r2SCAN+rVV10 predicts that the reaction HfCp(NMe2)3 → C11H22HfN3* + H* (by C-H scission; HfCp(NMe2)3 = (cyclopentadienyl)tris(dimethylamido)hafnium) at a full inhibitor layer of trimethylamine (bound by NMe3 → C3H8N* + ½ H2; 3.4 per nm²) on bare (110) face of tungsten (1.48 nm² cell) (remark: the inhibitors move aside, over an unknown barrier) has a transition-state C–H distance (reacting atoms) of 1.67 Å, a transition-state H–W distance (reacting atoms) of 2.31 Å and a transition-state C–W distance (reacting atoms) of 2.61 Å. r2SCAN+rVV10 predicts that the reaction Hf(NMe2)4 → C8H23HfN4* + H* (by C-H scission; Hf(NMe2)4 = tetrakis(dimethylamido)hafnium) at a full inhibitor layer of pivalic acid (bound by tBuCOOH → C5H9O2* + ½ H2; 3.8 per nm²) on bare (0001) face of ruthenium (1.57 nm² cell) has a transition-state C–H distance (reacting atoms) of 1.79 Å, a transition-state H–Ru distance (reacting atoms) of 1.81 Å and a transition-state C–Ru distance (reacting atoms) of 3.14 Å. r2SCAN+rVV10 predicts that the reaction Ru(EtCp)2 → C14H17Ru* + H* (by C-H scission; Ru(EtCp)2 = bis(ethylcyclopentadienyl)ruthenium) at a full inhibitor layer of ethanethiol (bound by EtSH → C2H5S* + ½ H2; 6.1 per nm²), less one molecule per cell, on bare (111) face of copper (1.48 nm² cell) has a transition-state C–H distance (reacting atoms) of 1.85 Å, a transition-state H–Cu distance (reacting atoms) of 1.74 Å and a transition-state C–Cu distance (reacting atoms) of 2.15 Å. r2SCAN+rVV10 predicts that the reaction Mo(PhEt)2 → C16H19Mo* + H* (by C-H scission; Mo(PhEt)2 = bis(ethylbenzene)molybdenum) at a full inhibitor layer of (dimethylamino)trimethylsilane (bound by SiMe3(NMe2) → SiC5H14N* + ½ H2; 2.0 per nm²), less one molecule per cell, on bare (110) face of molybdenum (1.54 nm² cell) has a transition-state C–H distance (reacting atoms) of 1.49 Å, a transition-state H–Mo distance (reacting atoms) of 1.83 Å and a transition-state C–Mo distance (reacting atoms) of 2.29 Å. r2SCAN+rVV10 predicts that the reaction Mo(PhEt)2 → C16H19Mo* + H* (by C-H scission, on the surface's metal atoms; Mo(PhEt)2 = bis(ethylbenzene)molybdenum) at a full inhibitor layer of acetylacetone (enol) (bound by Hacac → C5H7O2* + ½ H2; 3.4 per nm²), less one molecule per cell, on pristine TiN(100) (1.78 nm² cell) (remark: its electronic state is in doubt) has a transition-state C–H distance (reacting atoms) of 2.07 Å, a transition-state H–Ti distance (reacting atoms) of 1.82 Å and a transition-state C–Ti distance (reacting atoms) of 3.72 Å.